DFT results

crystal, space group, case, method, electric quadrupole splitting at the gold nucleus [mm/s], electric field gradient V_zz at Au [×10²¹ V/m²], asymmetry parameter of the electric field gradient at Au
Zn9Au4Ti11, #65, 197Au Mössbauer spectrum, r2SCAN, -1.75, -16.5, 0.11